1. HPO3 in Pbcm, no. 57: r2SCAN+D4 mass density 2.60 g/cm^3, energy above the convex hull of competing phases -33 meV/atom [measured: HPO3 (phase not stated): density = 2.17 g/cm³]
2. cubic Laves phase Pt2Gd: DFT (PBE) mass density 15.77 g/cm^3, energy above the convex hull of competing phases -44 meV/atom, cohesive energy of the solid 6.01 eV/atom, DOS at the Fermi level 0.49 per eV per atom
3. LaSbTe in P4/nmm, no. 129: rev-vdW-DF2 mass density 6.94 g/cm^3, energy above the convex hull of competing phases 9 meV/atom, DOS at the Fermi level 0.20 per eV per atom
4. HgAgSI in I212121, no. 24: r2SCAN meta-GGA mass density 6.34 g/cm^3, energy above the convex hull of competing phases 34 meV/atom, cohesive energy of the solid 2.14 eV/atom [measured: HgAgSI (high-temperature orthorhombic): density = 6.7 g/cm³ (X-ray density)]
5. CrTcO4 in P21/c: r2SCAN+U mass density 5.71 g/cm^3
6. rhombohedral perovskite MnLaO3: r2SCAN meta-GGA mass density 6.71 g/cm^3, cohesive energy of the solid 6.14 eV/atom, DOS at the Fermi level 0.11 per eV per atom [measured: density = 6.785 g/cm³ (trigonal R-3c, polycrystal, XRD Rietveld); MnLaO3 (perovskite, Pnma): cohesive energy = 6.084 eV per atom]
7. NiNa3O4 in P2/c, no. 13: r2SCAN+U mass density 3.60 g/cm^3, energy above the convex hull of competing phases 99 meV/atom
8. Rb2NaTlF6 in Fm-3m: r2SCAN+rVV10 mass density 5.11 g/cm^3, energy above the convex hull of competing phases -24 meV/atom, cohesive energy of the solid 3.74 eV/atom
9. Ba2H4B2O7 in C2, no. 5: r2SCAN+rVV10 mass density 4.52 g/cm^3, energy above the convex hull of competing phases 97 meV/atom, cohesive energy of the solid 5.27 eV/atom
10. NiBa2TeO6 in R-3m, no. 166: r2SCAN meta-GGA mass density 6.63 g/cm^3, energy above the convex hull of competing phases -43 meV/atom, cohesive energy of the solid 4.92 eV/atom
11. MnCuBi2O6 in P1, no. 1: r2SCAN meta-GGA mass density 8.72 g/cm^3, energy above the convex hull of competing phases 45 meV/atom, cohesive energy of the solid 4.24 eV/atom
12. B2 ZnMn in Pm-3m, no. 221: r2SCAN meta-GGA mass density 7.09 g/cm^3, cohesive energy of the solid 2.46 eV/atom, DOS at the Fermi level 0.38 per eV per atom